Calculated properties

crystal	space group	case	method	remark	result
gaseous MoO2(OiPr)	-	name: isopropoxodioxomolybdenum	binary-encounter-Bethe (BEB) theory on Hartree-Fock orbitals with an ωB97M-V threshold	not checked against measurements; Hartree-Fock's electronic state may differ from DFT's	total electron-impact ionization cross section at 10 eV 0.0796 Å²; total electron-impact ionization cross section at 12 eV 0.229 Å²; total electron-impact ionization cross section at 15 eV 0.957 Å²; total electron-impact ionization cross section at 20 eV 3.85 Å²; total electron-impact ionization cross section at 30 eV 8.73 Å²; total electron-impact ionization cross section at 50 eV 13.3 Å²
hydroxylated monoclinic HfO2(001), with 7.6 bridging OH per nm²	-	reaction O-H* + O-HfCl3* → (O)2HfCl2* + HCl (later ligand exchange; following O-H* + HfCl4 → O-HfCl3* + HCl; the grafted Hf is bonded to two O and one OH of the surface; one surface proton has also moved), 1.06 nm² cell	transition-state theory on ωB97M-V//r²SCAN+rVV10	r2SCAN+rVV10 missed its lab check on barriers; may be largely strain; the products lie above the transition state; the saddle may be that of another motion	log10 of the rate constant in s⁻¹ at 100 °C -6.8; log10 of the rate constant in s⁻¹ at 200 °C -2.5; log10 of the rate constant in s⁻¹ at 300 °C 0.4; log10 of the rate constant in s⁻¹ at 400 °C 2.4
GaN (wurtzite), Y content 33.3% of cation sites	-	(0001) film at +2% biaxial strain, one quasi-random Ga32Y16N48 cell, uniform polarization reversal through the layered hexagonal structure	HSE06 on r²SCAN+rVV10 geometries	-	calculated band gap E_g (at the transition state) 2.42 eV
bare W(110) surface	-	reaction Hf(NMe2)4 → C8H23HfN4* + H* (by C-H scission; Hf(NMe2)4 = tetrakis(dimethylamido)hafnium) at a full inhibitor layer of methanethiol (bound by MeSH → CH3S* + ½ H2; 8.1 per nm²), 1.48 nm² cell, gas at 10 Pa	transition-state theory on r²SCAN+rVV10	not checked against measurements; a product has no bond to the surface, and might desorb; with estimated vibrations	log10(k_rev/s⁻¹) at 250 °C -3.0
c-silicon	-	interstitial titanium (Ti_i), charge +1, spin 3/2, about Td symmetry, nucleus: Ti with 10 Si at 2.47 to 2.77 Å, part of the defect and with the most spin	hybrid DFT (HSE06)	transition-metal guests' couplings missed their lab check; the orbital term is left out, and may be large	dipolar hyperfine constant T for ⁴⁷Ti (A∥ = a_iso + 2T) 0.00 MHz
otherwise H-terminated 4H-SiC(000-1) with bilayer steps	-	reaction CH3Cl(g) → CH3* + Cl* (dissociative adsorption; CH3 goes to the C atom and Cl to the Si atom) at an atom of a step's edge and a top atom bonded to it (bare Si and bare C), 2.62 nm² cell	r²SCAN+rVV10	-	C-C internuclear distance across the new bond in the optimized product structure 1.55 Å; new Cl-Si bond length in the product 2.12 Å
a single Mo adatom on two layers of pseudomorphic Pt on Ru(0001)	-	-	transition-state theory on r²SCAN+rVV10	not checked against measurements; the adatom is metastable, as it's lower once it enters or rearranges the surface; functionals disagree on its spin; the added element's arrangement is assumed; only a scale, as the barrier is under 3 kT	single-path hopping rate in the most favourable direction at 400 °C 1.6e+11 s⁻¹
bcc molybdenum (110) junction with an approximately 14 Å thick melt-quenched MoO2 film at the interface	-	mean of 3 small samples, listed from the bottom up, close-packed rows parallel	DFT (r2SCAN)	this method missed its lab check; a learned potential made the glass	rigid work of separation at the weakest rigid cut 2.52 J m-2; relaxed W_sep at the weakest rigid cut 1.28 J m-2
the gas-phase oxidative addition Mo(CO)5 + HCl → MoHCl(CO)5	-	-	CCSD(T)//ωB97X-D3(BJ)	the same calculation in ωB97M-V missed its lab check on activation energies; part of the path wasn't followed, so the barrier may be higher; its basis overbinds saddles with such heavy atoms, so the barrier is probably too low	enthalpy of the singlet transition state relative to the separated reactants at 298 K -14.9 kJ mol⁻¹
N on O's site in amorphous Ga-Zn oxide (Ga:Zn = 1:5)	-	at an O site originally bonded to Ga at 1.82 Å, Zn at 1.94 Å, Zn at 2.07 Å, Zn at 2.11 Å	HSE06 (relaxed in HSE06)	a learned potential made the glass; not checked against measurements, and a related check on crystals missed; one site in one model; includes a lasting rearrangement of the glass	effective Hubbard correlation energy U of the defect -0.44 eV
CoSi2	Fm-3m	dissolved Mg, rich limits set by the pure elements or spontaneous vacancies, ignoring other compounds	DFT (r2SCAN)	not checked against measurements	Co-rich equilibrium activation enthalpy of interstitial diffusion, with its most stable site as the zero of energy 3.01 eV; Si-rich equilibrium activation enthalpy of interstitial diffusion, with its most stable site as the zero of energy 2.60 eV
rhodium	Fm-3m	randomly distributed Al_Rh substitutional defects, 2.9 per 100 lattice sites	r²SCAN on PBEsol geometries	-	density of states at the Fermi level 1.1 states/(eV atom)
Rh(CH2CHCH2)(CO)2/purge/SiHCl3/purge/H2/purge sequence for thermal RhSi ALD on MnP-structured RhSi(011) with Si termination (cell axes b < a < c)	-	doses: 10 Pa for 2 s then 100 Pa for 10 s then 100 Pa for 10 s, with 5 s purges	a mean-field microkinetic model on rev-vdW-DF2 (worse than guessing on published processes)	this model missed its lab check; growth from the precursor alone may be false; the model has no sink for the precursor's carbon, so any that stays limits growth; unlimited, CVD-like growth from an endless supply of gas, off the film's composition, with solid C favoured	net Rh growth per cycle at 400 °C 42 atoms/nm²; net Si growth per cycle at 400 °C 3.0 atoms/nm²
layered hexagonal Al0.67Sc0.33N (layers constrained to be planar) co-doped with 4.17% Ca on the cation sublattice and 4.17% O on the anion sublattice	-	stress-free, one quasi-random Al30Sc16Ca2N46O2 cell	r²SCAN+rVV10	-	Al effective coordination number 4.4; mean bond length of aluminum atoms 1.974 Å; Sc effective coordination number 4.8; mean bond length of scandium atoms 2.110 Å; Ca effective coordination number 4.9; mean bond length of calcium atoms 2.236 Å
substitutional defect Ag_S in an unsupported 2H-MoS2 sheet one monolayer thick	-	-	rev-vdW-DF2	-	q at E_F = E_VBM + E_g/2 0.00 e
CH3NCC(CH2)O on δ-Ni2Si(100), Ni-terminated, in the b < a < c axis setting	-	-	rev-vdW-DF2	-	adsorbate net charge from Bader charge analysis -1.60 e; adsorption-induced work function change at a coverage of one adsorbate per 1.05 nm² -0.62 eV; highest harmonic wavenumber of the adsorbate 3144 cm⁻¹
wurtzite zinc oxide	-	gallium–vacancy complex (GaZn–VZn), charge +1, spin 1, about Cs symmetry, nucleus: Zn with 4 O at 1.94 to 2.00 Å, 2.0 Å from the atom with the most spin, mean of 2 alike, the lower in isotropic coupling's size of 2 such	r²SCAN on HSE06 geometries	the isotropic part lacks core polarization	a_iso(⁶⁷Zn) -9.99 MHz; ⁶⁷Zn anisotropic hyperfine constant b (A∥ = a + 2b) -1.04 MHz
CHCHCHCHCCHC adsorbed on Ir(111)	-	-	r²SCAN+rVV10//rev-vdW-DF2	the same calculation in rev-vdW-DF2 missed its lab check	E_f (vs. CH4(g), H2(g)) 6.71 eV
adatom of yttrium on the (110)-oriented surface of CrB-type YSi terminated by silicon atoms	-	ideal cut, lowest-energy termination	DFT (PBEsol)	the same calculation in r2SCAN missed its lab check on pure metals' adatoms; uses lower magnetic states in which it wasn't relaxed; this ideal face wouldn't be stable in equilibrium	energy barrier to migration parallel to [001] 1.09 eV; activation energy for migration across [001] 1.33 eV
glassy phosphosilicate network of composition Si32P4O74 with 0.125 P atoms per Si	-	reaction P-O + HF → P-F + H-O of one molecule with one P-O bond, at one 1.58 Å bond picked for a low transition state, with the attacked P bonded to 4 O, and the leaving O to 2 P at an angle of 132° to the bond, at the transition state	r²SCAN+rVV10	the glass is a bond-switching model; other bonds change too; the highest of 3 saddles; the H passes by way of another atom; a higher saddle may lie on the way	Bader charge on the attacked P atom 3.80 e; net Bader charge on the departing O -1.49 e; QTAIM charge of the molecule's F atom -0.81 e; Bader charge q(H) of the transferred atom 0.71 e
the reaction Si3H8* → SiH3SiHSiH3* + H* on Si-terminated C49-TiSi2(021) (axes a < c < b)	-	-	RPBE//rev-vdW-DF2	an adsorbate has partly split; further bonds break past the saddle; the reactant is unbound in this method, so this means little	forward barrier E_a,fwd, referenced to the adsorbed reactant 0.02 eV
GaN (wurtzite), Sc content 41.7% of cation sites	-	(0001) film at +2% biaxial strain, one quasi-random Ga28Sc20N48 cell	DFT (PBEsol)	the same calculation in HSE06 missed its lab check	calculated band gap E_g (counting any defect levels) 2.26 eV
AlBr adsorbed on Al-terminated Al3Ta(110)	-	-	rev-vdW-DF2	the surface itself rearranges; some starts fell apart, so it may be short-lived	nearest-neighbour distance from adsorbate Al to surface Al 2.49 Å; minimum adsorbate–surface Al–Ta distance 2.63 Å; intramolecular Al–Br bond length of the adsorbed species 2.37 Å
titanium nitride	Fm-3m	N vacancy at the unstable stacking fault for 1/2[1-10](110) slip	DFT (r2SCAN)	-	relaxation volume at a bulk-like site far from the fault plane -0.4 Å³
unsupported (101) nanosheet comprising 6 cationic layers of t-ZrO2 (P42/nmc)	-	indexed on a 3.6 × 3.6 × 5.2 Å cell, bare, doped with 2 Y for Zr and 1 O vacancy per 45 Å² cell, dopants in the second cation layer	PBEsol on r²SCAN+rVV10 geometries	the same calculation in r2SCAN+rVV10 missed its lab check; the doped film is only metastable with the dopants in the middle	energy change on moving Y from the middle of the film to this layer (negative if favorable) -0.404 eV per Y
gaseous InMe2(CH2tBu)	-	name: dimethyl(neopentyl)indium	r²SCAN-D4//ωB97X-D3(BJ)	not checked against measurements	vertical IE 8.14 eV; adiabatic IE 7.27 eV; adiabatic EA 0.41 eV; vertical detachment energy of the anion 1.09 eV
gas-phase reaction Sb(OiPr)3 + NH3 → Sb(NH2)(OiPr)2 + iPrOH	-	-	transition-state theory on ωB97M-V//PBE0-D3(BJ)	not checked against measurements; the barrier from the reactants' complex may be much higher	log10 of the pseudo-first-order rate constant in s⁻¹ at 100 Pa of co-reactant and 200 °C -4.8; log10 of the pseudo-first-order rate constant in s⁻¹ at 100 Pa of co-reactant and 300 °C -3.6; log10 of the pseudo-first-order rate constant in s⁻¹ at 100 Pa of co-reactant and 400 °C -2.7
gas-phase reaction TiH(OiPr)3 → Ti(OiPr)2 + iPrOH	-	-	CCSD(T)//PBE0-D3(BJ)	not checked against measurements	ΔH(298 K) of reaction 295.9 kJ mol⁻¹
InP	F-43m	in uniaxial strain normal to (110), lateral lattice held	RPBE	-	true stress at 18% tensile strain 10.1 GPa; true stress at 21% tensile strain 10.4 GPa; true stress at 24% tensile strain 10.5 GPa; true stress at 27% tensile strain 10.3 GPa; true stress at 30% tensile strain 9.97 GPa
(Gd,Sc):ZrO2, tetragonal P42/nmc, 3.12% Gd plus 3.12% Sc cation-site substitution with compensating vacancies on 1.56% of O sites	-	stress-free, one quasi-random Zr30GdScO63 cell	DFT (LDA)	not checked against measurements	average high-frequency dielectric constant ε_∞ 5.53
bare RuAl(110) surface	-	surface Ru atom (bonded to 6 Al and 4 Ru, and to I of the adsorbate; 0.1 Å above the adsorbate-free surface's top heavy atom; one of 4 alike) beside intact adsorbed SiI4, coverage 1.00 per nm²	RPBE ΔSCF on r²SCAN+rVV10 geometries	its lab check passed, but had no case like this; at best metastable, as a reacted form is lower	binding energy offset of the ruthenium 3d5/2 photoemission peak from the substrate's own peak -0.03 eV
CHCHCHCHCH* → CHCHCCHCH* + H* on the Al-terminated θ-CuAl2(001) surface	-	-	rev-vdW-DF2	this method missed its lab check	forward barrier E_a,fwd, referenced to the adsorbed reactant 1.03 eV